Relaxed structures from a DFT study of a free-standing (111) film of 6 cation layers cut from polar orthorhombic (Pca21) ZrO2; polar axis c, 1×2 cell, with 2 × (OH⁻ added on the positive face and H⁺ added on the negative face), doped with 1 Si for Zr per 92 Å² cell

They can include metastable forms, forms that only their symmetry keeps from distorting, and reference structures, such as a clean host or a free molecule. Many lattices were held, and may come from another functional. Learned potentials proposed many of the starting structures, and made any amorphous part.

A film (4 H, 98 O, 1 Si and 47 Zr atoms), relaxed in r2SCAN+rVV10:
150
Lattice="7.1749 0 0 7.1432 12.7555 0 0 0 33.1" pbc="T T F"
H 8.607 3.825 7.036
H 9.219 11.595 7.019
O 8.064 3.355 7.677
O 9.147 11.027 7.792
O 4.657 6.395 8.178
O 12.265 12.061 8.235
O 0.515 0.434 8.334
O 8.846 5.858 8.275
O 7.18 8.858 8.404
O 3.71 2.685 8.463
Zr 7.111 11.307 8.937
Zr 3.531 4.926 9.015
O 10.539 8.889 8.981
Zr 1.734 1.838 9.094
Zr 5.415 8.009 9.143
Zr 5.229 1.303 9.211
Zr 8.79 7.736 9.175
Zr 10.764 11.027 9.245
Zr 7.321 4.612 9.356
O 6.769 2.622 9.594
O 3.312 0.325 9.736
O 6.992 6.638 9.855
O 12.673 10.095 9.93
O 9.13 3.799 10.078
O 5.165 4.638 10.149
O 8.574 11.027 10.257
O 10.051 6.442 10.408
O 13.383 12.709 10.484
O 4.551 2.059 11.133
O 8.243 8.437 11.112
O 1.557 1.428 11.168
O 5.184 7.804 11.184
O 10.806 11.004 11.429
O 7.301 4.666 11.543
Zr 3.448 0.442 11.917
Zr 5.403 3.697 12.017
Zr 7.068 6.823 11.992
Zr 12.424 9.759 12.102
Zr 8.928 10.096 12.09
Zr 8.874 3.353 12.179
Zr 7.162 0.235 12.25
O 3.384 4.495 12.339
Zr 10.783 6.613 12.275
O 6.91 10.869 12.402
O 6.967 2.297 12.78
O 10.558 8.683 12.764
O 5.48 5.781 12.927
O 9.04 12.164 12.934
O 5.122 0.179 13.066
O 8.758 6.561 13.073
O 2.829 1.984 13.333
O 6.424 8.394 13.315
O 8.227 4.066 14.119
O 11.765 10.45 14.083
O 5.169 3.444 14.154
O 8.745 9.823 14.181
O 7.237 0.275 14.498
O 10.837 6.656 14.515
Zr 7.038 2.463 14.918
Zr 10.618 8.846 14.911
Zr 8.96 5.726 15.041
Zr 12.508 12.097 15.006
Zr 5.249 5.365 15.105
Zr 8.814 11.768 15.115
Zr 3.569 2.262 15.207
O 6.941 6.503 15.232
Zr 7.149 8.635 15.207
O 3.362 0.129 15.27
O 6.937 10.688 15.747
O 3.371 4.311 15.762
O 5.438 1.437 15.877
O 9.019 7.813 15.88
O 1.566 2.167 16.014
O 5.139 8.552 16.012
O 6.429 4.03 16.293
O 10.004 10.41 16.293
O 8.732 5.485 17.136
O 4.644 6.07 17.079
O 12.314 11.854 17.122
O 8.219 12.443 17.089
O 3.639 2.29 17.49
O 7.206 8.658 17.466
Zr 3.435 4.486 17.906
Zr 7.016 10.848 17.872
Zr 5.243 1.023 18.031
Zr 1.766 1.382 18.01
Zr 5.33 7.746 17.986
Zr 8.815 7.402 18.064
O 6.94 2.135 18.172
Zr 7.125 4.276 18.187
O 10.519 8.518 18.187
Zr 10.708 10.664 18.177
O 6.923 6.328 18.738
O 10.526 12.722 18.739
O 8.993 3.488 18.845
O 12.574 9.846 18.829
O 5.125 4.159 18.995
O 8.713 10.521 18.981
O 10.026 6.07 19.247
O 13.598 12.427 19.218
O 8.23 8.071 20.022
O 1.587 1.2 20.112
O 4.775 1.651 20.074
O 5.129 7.525 20.147
O 10.757 10.684 20.446
O 7.168 4.264 20.459
Zr 3.504 0.158 20.847
Zr 7.008 6.515 20.848
Zr 5.332 3.375 21.018
Zr 12.385 9.448 21.029
Zr 8.88 9.749 20.966
Zr 8.792 3.073 21.103
O 3.357 4.16 21.141
Zr 10.706 6.331 21.146
O 6.925 10.535 21.105
Zr 14.165 12.709 21.104
O 10.366 8.352 21.737
O 8.926 11.97 21.684
O 6.944 1.905 21.82
O 5.408 5.524 21.845
O 8.699 6.057 21.881
O 12.295 12.446 21.99
O 2.969 1.734 22.211
O 6.63 8.129 22.207
O 11.836 9.998 22.897
O 8.217 3.686 23.05
O 5.179 3.234 23.111
O 8.862 10.059 23.255
O 10.727 6.346 23.353
Si 8.819 11.707 23.357
O 7.362 12.481 23.527
Zr 8.885 5.45 23.849
Zr 10.574 8.56 23.916
Zr 6.973 2.038 23.972
Zr 5.135 5.104 23.965
O 10.151 12.366 23.976
Zr 3.39 2.036 24.135
Zr 12.322 11.584 24.082
Zr 6.898 8.41 24.189
O 6.942 5.985 24.281
O 5.183 0.968 24.588
O 8.833 7.673 24.59
O 3.279 4.156 24.663
O 5.07 7.796 24.78
O 6.499 10.269 24.826
O 1.539 1.829 24.889
O 6.216 3.574 25.305
O 11.001 10.22 25.311
H 11.609 9.805 25.936
H 6.725 3.824 26.081

A film (4 H, 98 O, 1 Si and 47 Zr atoms), relaxed in r2SCAN+rVV10:
150
Lattice="7.1749 0 0 7.1432 12.7555 0 0 0 33.1" pbc="T T F"
H 8.604 3.823 7.033
H 9.216 11.592 7.015
O 8.061 3.354 7.675
O 9.144 11.027 7.789
O 4.655 6.393 8.175
O 12.262 12.059 8.232
O 0.511 0.434 8.333
O 8.844 5.857 8.273
O 7.178 8.857 8.4
O 3.708 2.684 8.46
Zr 7.109 11.306 8.935
Zr 3.529 4.925 9.012
O 10.537 8.888 8.978
Zr 1.731 1.836 9.092
Zr 5.412 8.007 9.14
Zr 5.226 1.301 9.209
Zr 8.787 7.735 9.172
Zr 10.761 11.026 9.242
Zr 7.319 4.61 9.354
O 6.766 2.621 9.593
O 3.31 0.323 9.734
O 6.99 6.637 9.853
O 12.671 10.094 9.928
O 9.128 3.798 10.075
O 5.164 4.637 10.147
O 8.572 11.026 10.255
O 10.05 6.441 10.405
O 13.38 12.708 10.483
O 4.549 2.058 11.13
O 8.242 8.436 11.11
O 1.555 1.426 11.166
O 5.182 7.803 11.181
O 10.804 11.003 11.426
O 7.3 4.665 11.541
Zr 3.446 0.44 11.915
Zr 5.402 3.695 12.014
Zr 7.066 6.822 11.99
Zr 12.422 9.758 12.1
Zr 8.926 10.095 12.088
Zr 7.16 0.233 12.248
Zr 8.873 3.351 12.176
O 3.382 4.493 12.336
Zr 10.781 6.611 12.272
O 6.908 10.868 12.4
O 6.965 2.295 12.778
O 10.556 8.681 12.762
O 5.479 5.78 12.924
O 9.038 12.162 12.932
O 5.12 0.177 13.064
O 8.757 6.56 13.07
O 2.828 1.983 13.33
O 6.423 8.393 13.313
O 8.226 4.064 14.116
O 11.763 10.448 14.08
O 5.168 3.443 14.151
O 8.744 9.822 14.179
O 7.236 0.273 14.497
O 10.836 6.655 14.513
Zr 7.036 2.462 14.916
Zr 10.617 8.845 14.909
Zr 8.959 5.724 15.038
Zr 12.506 12.095 15.004
Zr 5.248 5.363 15.101
Zr 8.812 11.767 15.113
Zr 3.567 2.26 15.205
O 6.941 6.501 15.228
Zr 7.147 8.634 15.205
O 3.36 0.127 15.267
O 6.936 10.686 15.746
O 3.371 4.309 15.76
O 5.436 1.436 15.875
O 9.018 7.812 15.877
O 1.565 2.165 16.01
O 5.139 8.55 16.009
O 6.429 4.029 16.29
O 10.004 10.409 16.291
O 8.731 5.484 17.132
O 4.646 6.068 17.076
O 12.312 11.853 17.12
O 8.218 12.441 17.088
O 3.638 2.288 17.489
O 7.205 8.657 17.466
Zr 3.435 4.485 17.904
Zr 7.015 10.846 17.871
Zr 5.242 1.022 18.028
Zr 1.764 1.382 18.006
Zr 5.329 7.745 17.984
Zr 8.816 7.4 18.06
O 6.939 2.134 18.167
Zr 7.122 4.275 18.185
O 10.519 8.516 18.181
Zr 10.704 10.661 18.177
O 6.923 6.328 18.737
O 10.525 12.721 18.737
O 8.991 3.489 18.841
O 12.572 9.847 18.829
O 5.125 4.156 18.993
O 8.712 10.519 18.981
O 10.031 6.069 19.242
O 13.596 12.427 19.214
O 8.243 8.066 20.018
O 1.586 1.204 20.109
O 4.782 1.645 20.077
O 5.129 7.529 20.147
O 7.166 4.261 20.459
O 10.753 10.68 20.453
Zr 3.501 0.159 20.842
Zr 7.01 6.515 20.846
Zr 5.332 3.376 21.021
Zr 12.383 9.447 21.031
Zr 8.874 9.743 20.971
Zr 8.792 3.073 21.099
O 3.358 4.157 21.136
Zr 10.703 6.332 21.144
O 6.922 10.54 21.1
Zr 14.15 12.713 21.101
O 10.371 8.35 21.748
O 8.921 11.982 21.679
O 6.939 1.907 21.82
O 5.408 5.531 21.846
O 8.698 6.048 21.875
O 12.283 12.435 21.995
O 2.971 1.729 22.213
O 6.655 8.134 22.193
O 11.864 9.976 22.919
O 8.227 3.676 23.048
O 5.18 3.244 23.114
O 8.856 10.069 23.244
O 10.715 6.331 23.347
Si 8.802 11.717 23.341
O 7.346 12.488 23.516
Zr 8.887 5.436 23.847
Zr 10.591 8.549 23.931
Zr 6.961 2.041 23.973
Zr 5.138 5.121 23.969
O 10.111 12.368 24.016
Zr 3.38 2.044 24.138
Zr 12.341 11.57 24.092
Zr 6.903 8.412 24.181
O 6.958 5.978 24.277
O 5.17 0.964 24.587
O 8.839 7.688 24.594
O 3.281 4.153 24.671
O 5.085 7.751 24.735
O 6.526 10.275 24.808
O 1.526 1.834 24.894
O 6.212 3.578 25.308
O 10.99 10.222 25.305
H 10.217 10.718 25.596
H 6.722 3.822 26.085

A film (4 H, 98 O, 1 Si and 47 Zr atoms), relaxed in r2SCAN+rVV10:
150
Lattice="7.1749 0 0 7.1432 12.7555 0 0 0 33.2" pbc="T T F"
H 8.61 3.813 7.047
H 9.223 11.575 7.017
O 8.067 3.344 7.69
O 9.148 11.026 7.802
O 4.662 6.387 8.186
O 12.269 12.052 8.241
O 8.852 5.849 8.284
O 0.507 0.433 8.35
O 7.185 8.85 8.408
O 3.718 2.679 8.473
Zr 7.113 11.301 8.947
Zr 3.537 4.917 9.025
O 10.544 8.883 8.987
Zr 1.74 1.83 9.106
Zr 5.42 8.002 9.148
Zr 5.237 1.296 9.22
Zr 8.795 7.729 9.181
Zr 10.768 11.022 9.252
Zr 7.329 4.604 9.367
O 6.773 2.617 9.612
O 3.318 0.319 9.743
O 6.997 6.631 9.861
O 12.678 10.088 9.938
O 9.138 3.789 10.088
O 5.171 4.633 10.162
O 8.578 11.023 10.266
O 10.055 6.434 10.416
O 13.379 12.701 10.498
O 4.553 2.054 11.144
O 8.249 8.431 11.117
O 1.563 1.418 11.178
O 5.189 7.797 11.19
O 10.811 10.999 11.435
O 7.31 4.66 11.552
Zr 3.456 0.435 11.927
Zr 5.412 3.688 12.027
Zr 7.073 6.817 11.996
Zr 12.428 9.754 12.112
Zr 8.933 10.09 12.096
Zr 8.881 3.343 12.19
Zr 7.167 0.228 12.26
Zr 10.791 6.604 12.281
O 3.39 4.487 12.353
O 6.916 10.863 12.409
O 6.973 2.289 12.788
O 10.563 8.676 12.77
O 5.489 5.771 12.934
O 9.046 12.156 12.942
O 5.127 0.177 13.082
O 8.764 6.555 13.077
O 2.831 1.974 13.346
O 6.429 8.386 13.319
O 8.23 4.055 14.128
O 11.77 10.449 14.086
O 5.179 3.43 14.164
O 8.746 9.815 14.186
O 7.243 0.271 14.503
O 10.847 6.648 14.517
Zr 7.044 2.452 14.929
Zr 10.624 8.839 14.915
Zr 8.97 5.719 15.037
Zr 12.514 12.093 15.022
Zr 5.257 5.356 15.11
Zr 8.817 11.763 15.117
Zr 3.584 2.248 15.218
O 6.947 6.496 15.241
Zr 7.156 8.63 15.209
O 3.369 0.121 15.28
O 3.379 4.298 15.759
O 6.939 10.685 15.752
O 5.452 1.428 15.9
O 9.028 7.801 15.884
O 1.569 2.159 16.041
O 5.144 8.557 16.009
O 6.436 4.015 16.303
O 10.018 10.408 16.285
O 8.743 5.46 17.13
O 4.64 6.064 17.075
O 8.212 12.45 17.08
O 12.327 11.859 17.152
O 3.647 2.275 17.486
O 7.218 8.653 17.464
Zr 3.44 4.471 17.898
Zr 7.019 10.849 17.881
Zr 1.777 1.369 18.02
Zr 5.346 7.738 17.981
Zr 5.245 1.021 18.078
Zr 8.817 7.386 18.068
O 6.951 2.123 18.224
Zr 7.161 4.26 18.183
O 10.512 8.516 18.195
Zr 10.727 10.653 18.164
O 6.936 6.302 18.718
O 10.501 12.703 18.729
O 12.588 9.84 18.837
O 9.015 3.448 18.855
O 5.145 4.15 18.98
O 8.72 10.542 18.962
O 10.017 6.04 19.235
O 13.656 12.446 19.259
O 8.209 8.056 20.03
O 4.659 1.651 20.074
O 5.145 7.522 20.076
O 1.651 1.158 20.215
O 10.794 10.71 20.429
O 7.215 4.264 20.468
Zr 6.986 6.479 20.838
Zr 3.461 0.081 20.853
Zr 8.926 9.73 20.931
Zr 5.323 3.378 20.96
Zr 10.711 6.364 21.121
Zr 12.37 9.419 21.054
O 6.908 10.528 21.146
Zr 7.146 12.66 21.13
Zr 8.808 3.079 21.158
O 3.336 4.119 21.17
O 6.889 1.931 21.711
O 5.357 5.517 21.741
O 10.493 8.383 21.65
O 8.961 11.827 21.837
O 8.691 6.083 21.893
O 12.363 12.449 21.953
O 6.397 8.031 22.212
O 3.057 1.601 22.397
O 8.598 9.435 22.972
O 11.777 10.092 23.014
O 5.297 3.364 23.055
O 8.241 3.626 23.116
O 10.753 6.413 23.288
O 0.1 0.108 23.672
Zr 6.847 2.212 23.798
Zr 8.901 5.538 23.904
Zr 12.499 11.769 23.875
Si 3.431 1.264 23.958
Zr 5.033 5.112 23.993
Zr 10.525 8.552 23.968
Zr 8.657 11.162 23.991
Zr 6.914 8.258 24.123
O 6.825 6.056 24.188
O 10.369 12.404 24.151
O 5.031 1.177 24.36
O 6.784 10.455 24.64
O 8.807 7.481 24.692
O 3.221 4.556 24.894
O 5.075 8.029 24.87
O 2.445 2.065 24.974
H 2.712 3.044 25.05
O 9.86 10.065 25.111
O 6.313 3.604 25.313
H 6.672 3.787 26.183

A film (4 H, 98 O, 1 Si and 47 Zr atoms), relaxed in r2SCAN+rVV10:
150
Lattice="7.1749 0 0 7.1432 12.7555 0 0 0 33.1" pbc="T T F"
H 8.615 3.813 7.037
H 9.228 11.572 7.009
O 8.072 3.344 7.679
O 9.152 11.02 7.793
O 4.666 6.385 8.176
O 12.272 12.051 8.234
O 0.516 0.427 8.337
O 8.855 5.848 8.276
O 7.188 8.848 8.402
O 3.72 2.675 8.462
Zr 7.117 11.298 8.937
Zr 3.54 4.916 9.014
O 10.548 8.88 8.98
Zr 1.742 1.827 9.094
Zr 5.422 7.999 9.142
Zr 5.237 1.294 9.211
Zr 8.798 7.728 9.174
Zr 10.772 11.019 9.245
Zr 7.332 4.602 9.357
O 6.777 2.614 9.598
O 3.321 0.317 9.736
O 7 6.629 9.855
O 12.681 10.086 9.93
O 9.141 3.788 10.078
O 5.174 4.629 10.151
O 8.582 11.02 10.256
O 10.06 6.432 10.407
O 13.386 12.7 10.487
O 4.558 2.051 11.135
O 8.251 8.429 11.11
O 1.566 1.417 11.168
O 5.192 7.795 11.184
O 10.815 10.997 11.427
O 7.313 4.657 11.543
Zr 3.458 0.433 11.919
Zr 5.414 3.687 12.018
Zr 7.077 6.815 11.99
Zr 12.433 9.752 12.103
Zr 8.936 10.089 12.089
Zr 8.884 3.342 12.18
Zr 7.17 0.227 12.251
O 3.393 4.485 12.343
Zr 10.795 6.603 12.272
O 6.92 10.861 12.4
O 6.977 2.288 12.779
O 10.566 8.675 12.761
O 5.492 5.77 12.927
O 9.049 12.155 12.935
O 5.131 0.174 13.073
O 8.768 6.552 13.069
O 2.834 1.973 13.338
O 6.433 8.385 13.314
O 8.235 4.054 14.12
O 11.775 10.447 14.078
O 5.183 3.428 14.156
O 8.75 9.814 14.18
O 7.245 0.269 14.495
O 10.85 6.647 14.509
Zr 7.048 2.451 14.92
Zr 10.627 8.838 14.904
Zr 8.973 5.718 15.031
Zr 12.517 12.092 15.014
Zr 5.262 5.354 15.104
Zr 8.82 11.763 15.114
Zr 3.586 2.246 15.211
O 6.951 6.495 15.234
Zr 7.159 8.63 15.205
O 3.373 0.12 15.272
O 6.942 10.684 15.748
O 3.382 4.297 15.75
O 5.455 1.428 15.892
O 9.031 7.8 15.877
O 1.572 2.157 16.036
O 5.147 8.556 16.002
O 6.442 4.014 16.296
O 10.022 10.407 16.279
O 8.747 5.459 17.122
O 4.643 6.063 17.065
O 12.331 11.859 17.146
O 8.217 12.449 17.076
O 3.65 2.274 17.479
O 7.22 8.653 17.46
Zr 3.442 4.47 17.886
Zr 7.023 10.849 17.876
Zr 1.78 1.369 18.018
Zr 5.348 7.736 17.973
Zr 5.248 1.02 18.069
Zr 8.821 7.386 18.06
O 6.954 2.122 18.221
Zr 7.166 4.261 18.178
O 10.515 8.516 18.19
Zr 10.729 10.654 18.158
O 6.941 6.302 18.714
O 10.503 12.701 18.725
O 9.018 3.447 18.849
O 12.59 9.842 18.831
O 5.149 4.151 18.964
O 8.723 10.541 18.958
O 10.022 6.039 19.225
O 13.66 12.446 19.253
O 8.219 8.053 20.027
O 4.661 1.648 20.065
O 5.149 7.523 20.067
O 1.659 1.161 20.212
O 10.799 10.711 20.427
O 7.221 4.264 20.462
Zr 6.993 6.479 20.838
Zr 3.464 0.081 20.851
Zr 5.326 3.377 20.939
Zr 8.93 9.729 20.927
Zr 12.374 9.417 21.042
Zr 10.709 6.363 21.113
O 6.911 10.528 21.141
Zr 7.151 12.66 21.125
Zr 8.81 3.081 21.158
O 3.336 4.117 21.158
O 10.5 8.382 21.647
O 6.897 1.931 21.698
O 5.355 5.519 21.724
O 8.965 11.826 21.835
O 8.697 6.075 21.895
O 12.366 12.457 21.953
O 6.404 8.033 22.202
O 3.06 1.601 22.399
O 5.294 3.36 23.018
O 8.604 9.432 22.968
O 11.784 10.092 23.007
O 8.234 3.625 23.129
O 10.757 6.409 23.284
O 0.097 0.106 23.664
Zr 6.842 2.213 23.785
Zr 8.914 5.532 23.916
Zr 12.505 11.764 23.869
Si 3.436 1.262 23.959
Zr 5.044 5.106 23.971
Zr 10.532 8.549 23.961
Zr 8.662 11.159 23.988
Zr 6.921 8.249 24.114
O 10.381 12.401 24.142
O 6.835 6.046 24.151
O 5.033 1.191 24.387
O 6.79 10.451 24.632
O 8.814 7.476 24.689
O 3.25 4.543 24.893
O 5.084 8.026 24.858
O 2.445 2.05 24.977
H 2.701 3.029 25.057
O 9.867 10.064 25.105
O 6.339 3.614 25.323
H 5.869 3.27 26.091

A film (4 H, 98 O, 1 Si and 47 Zr atoms), relaxed in r2SCAN+rVV10:
150
Lattice="7.1749 0 0 7.1432 12.7555 0 0 0 33.1" pbc="T T F"
H 8.61 3.817 7.009
H 9.222 11.585 6.988
O 8.067 3.347 7.651
O 9.149 11.022 7.764
O 4.661 6.388 8.149
O 8.85 5.851 8.248
O 12.268 12.055 8.207
O 0.515 0.429 8.309
O 3.715 2.679 8.435
O 7.183 8.852 8.375
Zr 7.114 11.301 8.909
Zr 3.535 4.918 8.986
O 10.542 8.884 8.953
Zr 1.737 1.831 9.067
Zr 8.793 7.731 9.146
Zr 5.418 8.002 9.115
Zr 5.232 1.297 9.184
Zr 10.767 11.022 9.218
Zr 7.327 4.605 9.33
O 6.772 2.617 9.57
O 3.316 0.319 9.709
O 6.995 6.632 9.827
O 12.676 10.089 9.902
O 9.136 3.792 10.05
O 5.169 4.632 10.123
O 8.578 11.022 10.229
O 10.056 6.436 10.378
O 13.383 12.703 10.459
O 1.562 1.421 11.141
O 4.553 2.054 11.107
O 8.248 8.432 11.083
O 5.188 7.798 11.156
O 10.81 11 11.401
O 7.308 4.66 11.516
Zr 3.453 0.436 11.893
Zr 5.41 3.69 11.989
Zr 7.072 6.819 11.963
Zr 12.428 9.755 12.076
Zr 8.932 10.091 12.062
Zr 7.165 0.229 12.223
Zr 8.881 3.345 12.152
Zr 10.79 6.605 12.244
O 3.39 4.488 12.314
O 6.915 10.864 12.373
O 10.561 8.677 12.734
O 6.972 2.291 12.751
O 5.488 5.773 12.899
O 9.044 12.158 12.907
O 5.126 0.176 13.046
O 8.764 6.554 13.042
O 2.83 1.976 13.312
O 6.429 8.388 13.287
O 5.177 3.431 14.128
O 8.232 4.056 14.092
O 11.771 10.45 14.051
O 8.745 9.818 14.153
O 7.24 0.271 14.468
O 10.845 6.649 14.481
Zr 7.043 2.453 14.89
Zr 10.623 8.841 14.878
Zr 8.969 5.72 15.002
Zr 12.512 12.094 14.988
Zr 5.256 5.358 15.074
Zr 8.813 11.765 15.085
O 3.368 0.122 15.246
Zr 3.582 2.249 15.187
O 6.947 6.498 15.207
Zr 7.155 8.635 15.181
O 3.379 4.299 15.728
O 6.937 10.688 15.724
O 9.027 7.804 15.849
O 5.452 1.43 15.865
O 1.567 2.158 16.006
O 5.143 8.559 15.974
O 6.441 4.018 16.262
O 10.019 10.41 16.25
O 4.636 6.068 17.037
O 8.209 12.451 17.049
O 8.747 5.465 17.097
O 12.326 11.861 17.121
O 7.217 8.658 17.435
O 3.646 2.273 17.454
Zr 3.439 4.474 17.867
Zr 5.343 7.74 17.945
Zr 7.016 10.855 17.859
Zr 5.246 1.018 18.046
Zr 1.775 1.37 17.986
Zr 8.821 7.389 18.033
Zr 7.166 4.264 18.139
Zr 10.722 10.652 18.128
O 6.947 2.127 18.192
O 10.512 8.519 18.156
O 6.933 6.309 18.675
O 10.497 12.697 18.699
O 9.011 3.445 18.809
O 12.582 9.845 18.807
O 5.154 4.155 18.928
O 8.719 10.541 18.93
O 10.02 6.046 19.208
O 13.652 12.454 19.24
O 4.651 1.646 20.039
O 5.134 7.521 20.041
O 8.219 8.058 19.993
O 1.646 1.156 20.179
O 7.227 4.279 20.426
O 10.779 10.695 20.41
Zr 3.452 0.073 20.82
Zr 6.977 6.487 20.786
Zr 5.33 3.375 20.894
Zr 8.911 9.731 20.899
Zr 12.37 9.421 21.022
Zr 8.804 3.07 21.116
O 3.331 4.114 21.087
Zr 10.714 6.337 21.108
O 6.906 10.54 21.108
Zr 7.136 12.692 21.125
O 6.889 1.967 21.687
O 5.371 5.52 21.707
O 10.501 8.352 21.671
O 8.953 11.833 21.811
O 8.687 6.101 21.86
O 12.344 12.449 21.927
O 6.415 8.059 22.143
O 3.036 1.588 22.364
O 8.59 9.443 22.939
O 5.183 3.356 22.963
O 11.827 10.064 23.003
O 8.3 3.647 23.091
O 3.54 6.263 23.31
O 0.072 0.077 23.641
Zr 6.762 2.315 23.835
Zr 8.829 5.55 23.836
Zr 12.516 11.771 23.848
Si 3.416 1.232 23.911
Zr 10.52 8.529 23.938
Zr 5.18 5.072 23.989
O 6.856 6.128 23.969
Zr 8.653 11.17 23.956
Zr 6.904 8.316 24.057
O 10.377 12.376 24.107
O 5.001 1.187 24.355
O 6.795 10.441 24.64
O 8.782 7.487 24.657
O 5.078 7.962 24.81
O 2.389 1.978 24.942
H 2.601 2.932 25.044
O 6.336 3.742 25.12
O 9.877 10.047 25.062
O 3.221 4.587 25.151
H 3.242 4.545 26.112

A film (4 H, 98 O, 1 Si and 47 Zr atoms), relaxed in r2SCAN+rVV10:
150
Lattice="7.1749 0 0 7.1432 12.7555 0 0 0 33.1" pbc="T T F"
H 8.604 3.826 7.006
H 9.22 11.601 7.014
O 8.058 3.363 7.649
O 9.15 11.016 7.774
O 4.652 6.404 8.159
O 12.26 12.058 8.218
O 0.526 0.422 8.306
O 8.84 5.87 8.258
O 3.697 2.675 8.439
O 7.177 8.867 8.398
Zr 7.111 11.301 8.92
Zr 3.518 4.942 8.991
O 10.537 8.889 8.97
Zr 1.721 1.837 9.068
Zr 5.411 8.013 9.139
Zr 5.213 1.304 9.183
Zr 8.787 7.743 9.164
Zr 10.761 11.023 9.235
Zr 7.311 4.615 9.329
O 6.763 2.62 9.556
O 3.306 0.317 9.723
O 6.987 6.644 9.847
O 12.668 10.096 9.921
O 9.118 3.807 10.048
O 5.167 4.634 10.107
O 8.578 11.018 10.24
O 10.065 6.447 10.391
O 13.386 12.708 10.457
O 1.544 1.431 11.145
O 4.549 2.057 11.098
O 8.259 8.429 11.106
O 5.179 7.809 11.183
O 10.801 10.995 11.433
O 7.286 4.667 11.522
Zr 3.445 0.44 11.896
Zr 5.378 3.713 11.971
Zr 7.062 6.823 11.99
Zr 8.866 3.354 12.143
Zr 12.428 9.751 12.105
Zr 8.922 10.093 12.077
Zr 7.137 0.228 12.228
O 3.381 4.494 12.285
Zr 10.77 6.612 12.278
O 6.915 10.869 12.371
O 6.933 2.308 12.736
O 10.567 8.678 12.795
O 5.467 5.792 12.92
O 9.018 12.177 12.92
O 5.123 0.188 13.043
O 8.758 6.539 13.058
O 2.854 1.992 13.274
O 6.459 8.403 13.307
O 5.128 3.468 14.126
O 8.268 4.031 14.088
O 11.843 10.431 14.092
O 8.745 9.845 14.172
O 7.187 0.276 14.509
O 10.809 6.604 14.54
Zr 6.918 2.486 14.834
Zr 10.626 8.848 14.933
Zr 8.926 5.708 15.038
Zr 12.49 12.096 15.024
Zr 5.255 5.376 15.141
Zr 8.826 11.773 15.075
O 3.385 0.117 15.153
Zr 3.542 2.242 15.153
O 6.953 6.514 15.196
Zr 7.151 8.664 15.224
O 1.505 2.058 15.82
O 7.018 10.731 15.837
O 3.392 4.222 15.856
O 9.012 7.831 15.865
O 5.359 1.552 15.956
O 5.159 8.528 15.996
O 6.557 4.057 16.214
O 10.067 10.443 16.246
O 8.77 5.51 17.132
O 4.719 6.025 17.1
O 12.35 11.935 17.106
O 8.448 12.565 17.119
Si 1.545 1.411 17.362
O 3.156 1.926 17.518
O 7.213 8.629 17.485
O 7.309 2.024 17.975
Zr 3.432 4.463 17.959
Zr 5.353 7.742 18.012
Zr 7.023 10.922 17.954
Zr 8.838 7.415 18.064
O 10.544 8.513 18.14
Zr 5.15 1.063 18.152
Zr 7.199 4.245 18.17
Zr 10.735 10.676 18.174
O 5.19 3.71 18.699
O 6.944 6.275 18.75
O 12.604 9.878 18.817
O 10.792 12.564 18.905
O 9.02 3.666 18.96
O 8.737 10.529 18.956
O 10.196 6.106 19.204
O 13.653 12.51 19.207
O 8.3 8.013 20.037
O 4.735 1.644 20.113
O 5.211 7.558 20.134
O 1.657 1.106 20.209
O 7.113 4.25 20.416
O 10.765 10.576 20.478
Zr 3.448 0.096 20.89
Zr 7.03 6.485 20.856
Zr 8.819 3.01 21.029
Zr 5.344 3.328 21.025
Zr 8.938 9.703 20.989
O 3.408 4.147 21.081
Zr 3.58 6.326 21.138
Zr 12.399 9.464 21.118
O 6.959 10.526 21.094
Zr 7.21 12.718 21.103
O 6.948 1.946 21.725
O 5.415 5.499 21.807
O 10.526 8.301 21.75
O 9.009 11.812 21.836
O 8.759 6.063 21.884
O 12.358 12.438 21.912
O 6.549 8.073 22.239
O 2.998 1.747 22.267
O 8.231 3.696 23.022
O 5.22 3.215 23.101
O 8.767 9.552 23.088
O 11.81 10.059 23.065
O 3.635 6.338 23.409
O 7.251 12.746 23.407
Zr 7.061 2.098 23.923
Zr 5.172 5.038 23.95
Zr 8.921 5.443 23.86
Zr 10.609 8.456 23.932
Zr 8.749 11.389 23.936
Zr 12.514 11.862 23.857
Zr 3.443 2.003 24.175
O 6.908 6.052 24.179
Zr 7.016 8.371 24.157
O 10.481 12.432 24.195
O 5.316 1.115 24.659
O 3.299 4.137 24.669
O 8.868 7.477 24.666
O 6.875 10.513 24.65
O 1.585 1.755 24.921
O 5.154 8.078 24.894
O 6.311 3.66 25.298
O 9.87 10.017 25.297
H 6.78 3.916 26.094
H 10.377 10.316 26.055
